Formula & Space group & System & Method & Remark & Result & experiment \\
\hline
Pt3TeSSe4 & Cm & - & r2SCAN+D3(BJ) & - & unit-cell edge length a 12.34 Å; b-axis lattice constant 3.752 Å; unit cell dimension c 8.412 Å & - \\
Ni3Sn4(001) surface & C2/m & 5.0 Å film & LDA & - & calculated electronic band gap 0.00 eV & bulk Ni3Sn4 (C2/m): band gap 0 eV (metallic, no gap) \\
fcc Ni(001) surface & - & 15.8 Å film & r2SCAN & - & magnetic moment per atom 0.75 Bohr magnetons per atom & - \\
W2Mo(001) surface & I4/mmm & 18.9 Å film & PBEsol & - & electronic density of states near the Fermi level (within about 0.2 eV) 0.791 states/eV per atom & - \\
Si7P & Amm2 & middle pair & PBEsol & - & pairwise interaction energy ΔE_int (positive = repulsive) 0.097 eV & - \\
RuCu4Al10 & R-3m & Cd-for-Al substitution (site 5 of 5), 3.33% Cd & PBE & - & electronic density of states near the Fermi level (within about 0.4 eV) 0.346 states/eV per atom & - \\
ZrSi2 & Cmcm & (001) surface, 7.4 Å film & PBE & - & mean distance to the closest neighbouring atom 2.526 Å; slab thickness between the outermost nuclei 5.744 Å; minimum atomic pair distance r_min 2.390 Å & - \\
AlB2-type TaB2 & P6/mmm & Nb-for-Ta substitution, under +0.75% of biaxial strain in the (0001) plane, 1 in 8 & PBE & - & unit-cell edge length a 3.121 Å; unit cell dimension c 3.312 Å; average bond length at the dopant site (12 nearest neighbors) 2.450 Å; change in average atomic volume -0.009 % & - \\
Cu4OSe(110) surface & P-43m & 13.2 Å film & PBEsol+D3 & - & ionisation energy 4.96 eV & - \\
AgGaSeTe & Cm & - & PBEsol & - & minimum atomic pair distance r_min 2.601 Å & - \\
Mo4S7Se & P3m1 & neutral Mo vacancy defect (site 1 of 4), 48-atom cell & PBE+D3(BJ) & doubtful: the moment doesn't fit the electron count, so bands are partly filled on this k-mesh & net spin magnetization integrated over the cell 1.874 μB; largest on-site spin moment 0.191 μB & - \\
hexagonal NiSe(10-10) surface & - & 9.4 Å film & MACE-MPA-0 (machine-learned potential) & - & surface formation energy 0.46 J/m^2 & - \\